Compound	System	Method	Remark	Electronic energy change of the reaction, ΔE [eV]	Reaction Gibbs energy at 200 °C with all gaseous species at partial pressures of 1 bar [eV]	Reaction Gibbs energy at 300 °C with all gaseous species at partial pressures of 1 bar [eV]	Reaction Gibbs energy at 400 °C with all gaseous species at partial pressures of 1 bar [eV]
reaction Rh(MeCp)(chd)(g) + 3/2 O3(g) → Rh(s) + cyclo[C(CH2)CHCHCHCH](g) + C6H6(g) + 3/2 O2(g) + 3/2 H2O(g)	chd: 1,3-cyclohexadiene	optB88-vdW//rev-vdW-DF2	this method missed its lab check, putting depositions too far uphill	-4.67	-6.60	-6.99	-7.37
reaction Ni(tmeda)Cl2(g) + HCOOH(g) → Ni(s) + tmeda(g) + CO2(g) + 2 HCl(g)	tmeda: tetramethylethylenediamine	optB88-vdW//rev-vdW-DF2	this method missed its lab check, putting depositions too far uphill	0.80	-0.91	-1.20	-1.50
the reaction 1/2 [CoCl2]2(g) + 2 SiH(CH3)3(g) → Co(s) + 2 SiCl(CH3)3(g) + H2(g)	-	r2SCAN+rVV10//rev-vdW-DF2	this method missed its lab check, putting depositions too far uphill	-2.35	-2.40	-2.40	-2.41
reaction Ir(MeCp)(chd)(g) + 9/2 CH3OH(g) → Ir(s) + 6 C2H4(g) + 9/2 HCHO(g)	chd: 1,3-cyclohexadiene	r2SCAN+rVV10//rev-vdW-DF2	this method missed its lab check, putting depositions too far uphill	6.49	1.78	0.95	0.13
the reaction Cu(hfac)(cod)(g) + 2 Al(C2H5)3(g) → CuAl2(s) + cod(g) + 3/5 CHCCHCCF2(g) + 6 C2H4(g) + 2 CO(g) + 1/2 H2(g) + 24/5 HF(g)	cod: 1,5-cyclooctadiene, hfac: hexafluoroacetylacetonate	RPBE//rev-vdW-DF2	this method missed its lab check, putting depositions too far uphill	5.03	-4.17	-5.91	-7.64
reaction Mo(N(CH3)2)4(g) + 17/6 AlH3(N(CH3)3)(g) → Mo(s) + 17/6 AlH2(N(CH3)2)(g) + 17/6 N(CH3)3(g) + HN(CH3)2(g) + 3/4 H2(g) + 1/12 N2(g) + 1/3 CH4(g)	-	optB88-vdW//rev-vdW-DF2	this method missed its lab check, putting depositions too far uphill	-0.08	-3.01	-3.59	-4.16
reaction Ru(C6H6)(chd)(g) + 8 O3(g) → Ru(s) + 12 CO2(g) + 7 H2(g)	chd: 1,3-cyclohexadiene	optB88-vdW//rev-vdW-DF2	this method missed its lab check, putting depositions too far uphill	-59.42	-66.37	-67.64	-68.91
the reaction 7 Al(CH3CH(CH2)CH3)3(g) + RuF5(g) → RuAl2(s) + 5 Al(CH3CH(CH2)CH3)2F(g) + 11 CH3C(CH2)CH3(g) + 11/2 H2(g)	-	r2SCAN+rVV10//rev-vdW-DF2	this method missed its lab check, putting depositions too far uphill	-4.86	-16.10	-18.12	-20.14
reaction ZrCpCl3(g) + 99/16 [Al(CH3)2Cl]2(g) → ZrAl3(s) + 17/4 Al(CH3)2Cp(g) + 41/8 AlCl3(g) + 65/4 H2(g)	-	optB88-vdW//rev-vdW-DF2	this method missed its lab check, putting depositions too far uphill	19.26	6.42	4.36	2.28
reaction Sc(Me-amd)Cp2(g) + 4 [Al(CH3)2Cl]2(g) → Al3Sc(s) + AlCp(g) + 4 Al(CH3)Cl2(g) + 19/2 C2H4(g) + 2 HCN(g) + 5 H2(g)	Me-amd: N,N'-dimethylacetamidinate	RPBE//rev-vdW-DF2	this method missed its lab check, putting depositions too far uphill	15.88	3.62	1.38	-0.82
reaction Al(CH3CH(CH2)CH3)3(g) + 1/3 [CuCl]3(g) → Cu(s) + Al(CH3CH(CH2)CH3)2Cl(g) + CH3C(CH2)CH3(g) + 1/2 H2(g)	-	rev-vdW-DF2	this method missed its lab check, putting depositions too far uphill	-0.74	-1.71	-1.88	-2.06
conversion of 5 MoOCl4 and 13 SiH4 gas molecules into one formula unit of solid Mo5Si3 plus 5 SiCl4, 5 SiO and 26 H2 in the gas phase	-	rev-vdW-DF2	this method missed its lab check, putting depositions too far uphill	-8.92	-19.33	-21.29	-23.31
reaction 31 Ni(acac)2(g) + 12 SiHCl3(g) + 43 H2(g) → Ni31Si12(s) + 62 CH2CCHCCH(g) + 36 HCl(g) + 124 H2O(g)	acac: acetylacetonate	r2SCAN+rVV10//rev-vdW-DF2	this method missed its lab check, putting depositions too far uphill	264.08	138.61	114.09	89.82
reaction W(C6H6)2(g) + 12/17 (CH3)3CNH2(g) → W(s) + 42/17 chd(g) + 6/17 N2(g)	chd: 1,3-cyclohexadiene	rev-vdW-DF2	this method missed its lab check, putting depositions too far uphill	-0.27	-1.24	-1.43	-1.62
reaction Ru(C6H6)(chd)(g) + Al(C2H5)3(g) → RuAl(s) + 2 C6H6(g) + 3 C2H4(g) + 5/2 H2(g)	chd: 1,3-cyclohexadiene	RPBE//rev-vdW-DF2	this method missed its lab check, putting depositions too far uphill	-0.28	-4.34	-5.05	-5.75
the reaction Ni(CH2CHCH2)2(g) + 11 AlH(CH3)2(g) → NiAl3(s) + 2 Al(CH2CHCH2)(CH3)2(g) + 6 Al(CH3)3(g) + 11/2 H2(g)	-	optB88-vdW//rev-vdW-DF2	this method missed its lab check, putting depositions too far uphill	-6.98	-6.45	-6.40	-6.35
reaction TiCpCl3(g) + 7 SiH3Cl(g) → TiSi2(s) + CpH(g) + 5 SiCl2(g) + 10 H2(g)	-	r2SCAN+rVV10//rev-vdW-DF2	this method missed its lab check, putting depositions too far uphill	9.12	3.87	2.89	1.91
the reaction Ni(Me-amd)2(g) + 4 SiH3Cl(g) → NiSi2(s) + 2 CH3NC(CH3)NCH2(g) + 2 SiCl2(g) + 7 H2(g)	Me-amd: N,N'-dimethylacetamidinate	RPBE//rev-vdW-DF2	this method missed its lab check, putting depositions too far uphill	3.08	-1.08	-1.81	-2.56
reaction 2/7 Mo5Si3(s) + Si2H6(g) → 10/7 MoSi2(s) + 3 H2(g)	-	RPBE//rev-vdW-DF2	not checked against measurements	-1.24	-2.17	-2.34	-2.51
the reaction 6 Ni(s) + Si2H6(g) → 2 Ni3Si(s) + 3 H2(g)	-	optB88-vdW//rev-vdW-DF2	not checked against measurements	-3.61	-4.63	-4.82	-5.02
reaction Sc(acac)3(g) + SiH3Cl(g) → ScSi(s) + 9/4 CH3C(O)CHCCH2(g) + 15/4 CO(g) + 19/4 H2(g) + HCl(g)	acac: acetylacetonate	RPBE//rev-vdW-DF2	this method missed its lab check, putting depositions too far uphill	13.67	5.45	4.01	2.56
reaction ZrCp2Cl2(g) + 9/2 SiH2I2(g) → ZrSi2(s) + 2 CpH(g) + 3/2 SiI4(g) + SiCl2(g) + 2 H2(g) + 3 HI(g)	-	r2SCAN+rVV10//rev-vdW-DF2	this method missed its lab check, putting depositions too far uphill	5.76	3.26	2.78	2.30
reaction Ti(N(CH3)2)3Cp(g) + [AlI3]2(g) + 3 H2(g) → TiAl(s) + AlCp(g) + 3/2 HN(CH3)2(g) + 3/2 CH3NCH2(g) + 6 HI(g)	-	optB88-vdW//rev-vdW-DF2	this method missed its lab check, putting depositions too far uphill	11.04	6.93	6.15	5.39
overall reaction 2 Zr[N(CH3)2]4(g) + 3 Al(CH3)3(g) → Zr2Al3(s) + 8 CH3NCH2(g) + 4 H2(g) + 9 CH3(g)	-	RPBE//rev-vdW-DF2	this method missed its lab check, putting depositions too far uphill	23.75	11.40	9.25	7.11
the reaction 5 Ti(C6H6)2(g) + 9 SiH2Cl2(g) → Ti5Si3(s) + 10 C6H6(g) + 6 SiHCl3(g) + 6 H2(g)	-	RPBE//rev-vdW-DF2	this method missed its lab check, putting depositions too far uphill	-8.31	-12.75	-13.65	-14.55
reaction Ni(iPr-amd)2(g) + Al(CH3CH(CH2)CH3)3(g) → NiAl(s) + HiPr-amd(g) + 2 CH3C(CH2)CH3(g) + CH3CHCH2(g) + 2 CH3CCH(g) + CH3CN(g) + HCN(g) + 9/2 H2(g)	HiPr-amd: N,N'-diisopropylacetamidine, iPr-amd: N,N'-diisopropylacetamidinate	RPBE//rev-vdW-DF2	this method missed its lab check, putting depositions too far uphill	5.81	-3.39	-5.00	-6.61
reaction Cu(acac)2(g) + Al(CH3)3(g) + 5/2 H2(g) → CuAl(s) + 2 CH3C(O)CHCCH2(g) + 3 CH4(g) + 2 H2O(g)	acac: acetylacetonate	optB88-vdW//rev-vdW-DF2	this method missed its lab check, putting depositions too far uphill	0.51	-1.21	-1.60	-1.98
reaction Mo5Si3(s) + MoBr4(g) → 2 Mo3Si(s) + SiBr4(g)	-	rev-vdW-DF2	this method missed its lab check, putting depositions too far uphill	-1.40	-1.19	-1.15	-1.11
the reaction 7 AlH3(N(CH3)3)(g) + 3 [CuCl]3(g) → Cu9Al4(s) + 3 AlCl3(g) + 7 N(CH3)3(g) + 21/2 H2(g)	-	optB88-vdW//rev-vdW-DF2	this method missed its lab check, putting depositions too far uphill	-12.50	-18.45	-19.60	-20.76
reaction 134/5 CuAl(s) + [Cu(iPr-amd)]2(g) → 16/5 Cu9Al4(s) + 5/2 Al4C3(s) + 4 AlN(s) + 17/2 CH4(g)	iPr-amd: N,N'-diisopropylacetamidinate	optB88-vdW//rev-vdW-DF2	this method missed its lab check, putting depositions too far uphill	-18.21	-23.44	-24.31	-25.19
reaction Pt(MeCp)(CH3)3(g) + 3/4 HCHO(g) → Pt(s) + cyclo[C(CH2)CHCHCHCH](g) + 3/2 C2H2(g) + 3/4 CO(g) + 17/4 H2(g)	-	r2SCAN+rVV10//rev-vdW-DF2	this method missed its lab check, putting depositions too far uphill	5.75	1.28	0.55	-0.19
reaction 2 Ni(Me-amd)2(g) + SiH3CH3(g) → Ni2Si(s) + 4 CH3NC(CH3)NCH2(g) + 7/2 H2(g) + CH3(g)	Me-amd: N,N'-dimethylacetamidinate	optB88-vdW//rev-vdW-DF2	this method missed its lab check, putting depositions too far uphill	4.27	-0.18	-0.95	-1.72